First-principles data

Compound  Symmetry  Method  Long-time d-shell moment in the paramagnet (maximum over sites) [Bohr magnetons]  max. instantaneous d moment [Bohr magnetons]  Quasiparticle mass renormalisation
W4CoAl3  Cm  PBEsol+DMFT  0.681  1.552  1.411